Calculated properties

An O atom (bonded to 2 Ga and 1 Zn; 3.24 Å from the defect) at an O vacancy with one H 3.6 Å away (charge -1; as H on metal; the missing O was bonded to 2 Ga and 1 Zn; the metals nearest to the vacant site are Ga at 1.5 Å, Ga at 1.6 Å, Zn at 2.1 Å, Ga at 3.2 Å and Ga at 3.2 Å) in gallium zinc oxide (amorphous, 2 Ga per 1 Zn) was studied in HSE06 on r2SCAN geometries (remark: such values missed their lab check; a learned potential made the glass; metals trap two of the electrons; includes a lasting rearrangement of the glass), where its ¹⁷O quadrupole coupling C_Q (eQV_zz/h) equals 5.57 MHz.